LiCaBi [P-62m, hexagonal] by r2SCAN with spin-orbit coupling => valley splitting Δv of the valence band edge at the r²SCAN level 0.000 meV
Na3Al2Bi3 [Cmcm, orthorhombic] by r2SCAN+rVV10 => E_f -0.26 eV per atom
Li3RhO3 [P1] by r²SCAN => volumetric mass density 4.62 g/cm³, E_compound − E_competing phases 17 meV per atom, cohesive energy per atom 4.32 eV per atom
LiCrS2 [Pnnm] by r2SCAN+rVV10 => volumetric mass density 3.45 g/cm³, cohesive energy per atom 4.09 eV per atom; vs measured: LiCrS2 (ordered NiAs type, P-3m1): density = 3.26 g/cm³ (X-ray density, X-ray diffraction)
NaHF(BF4) [Pc, monoclinic] by r²SCAN => mean atomic volume 11.2 Å³/atom
Y6CoI11 [P-1] by r2SCAN+U+rVV10 => net magnetization 0.00 μB/atom
Zr6CuIn2 [P-62m] by r²SCAN => B0 106 GPa
MnCr5O16 [P-1, triclinic] by r2SCAN+U => theoretical Eg 0.69 eV
HfTi3Ge [I4/mmm] by r²SCAN => E_f -0.43 eV per atom
Ba3IrN3 [P63/m, hexagonal] by PBE => E_f -0.46 eV per atom
Cs2MgH4 [I4/mmm, tetragonal] by r²SCAN => theoretical Eg 1.89 eV
ThTe2 [P-3m1, trigonal], compare: structure by PBEsol against the same structure => PBEsol total energy minus that of the lower structure in the attempt's report 129 meV per atom
Sr2Cu2O5 [Pmma, orthorhombic] by r²SCAN => theoretical Eg 0.00 eV
CrVSiO5 [C2/c, monoclinic] by r2SCAN+U => volumetric mass density 3.98 g/cm³, E_compound − E_competing phases 1 meV per atom
La2Pd7Au3 [R3m] by r2SCAN+rVV10 => volumetric mass density 12.23 g/cm³, E_compound − E_competing phases -12 meV per atom, cohesive energy per atom 4.89 eV per atom, N(EF) 0.51 per eV per atom
MnTa2O6 [R3, rhombohedral] by PBE => max. atomic moment 4.00 μB, μ0M 0.00 T, min(E_non-FM) − EFM -19 meV per magnetic atom
Cs2CrBr4 [I4/mmm, tetragonal] by r2SCAN+U (remark: the magnetic order is undecided) => net magnetization 0.57 μB/atom
SiH3 [P21/c, monoclinic] by r2SCAN+D3 => net magnetization 0.00 μB/atom
Nb9Se [C2/m, monoclinic] by r2SCAN+rVV10 => volumetric mass density 8.54 g/cm³, E_compound − E_competing phases 42 meV per atom, N(EF) 0.86 per eV per atom
PbCuO3 [Cc, monoclinic] by r²SCAN => spin polarisation of the current along its most favourable direction 0.0 %, maximal altermagnetic spin-splitting energy 0.00 eV, mean altermagnetic band splitting 0.000 eV, energy gain of the most stable altermagnetic configuration over the lowest non-altermagnetic one -21.3 meV per magnetic atom
RbRa2Br5 [I4/mcm, tetragonal] by r2SCAN+rVV10 => net magnetization 0.00 μB/atom
Co2In2Cr7S16 [R3m, rhombohedral] by r²SCAN => net magnetization 0.67 μB/atom
CaFe2Cl6 [P-31m, trigonal] by r²SCAN => volumetric mass density 2.91 g/cm³, E_compound − E_competing phases 16 meV per atom, cohesive energy per atom 3.76 eV per atom
LaCoSi [I41md, tetragonal] by PBE => E_f -0.56 eV per atom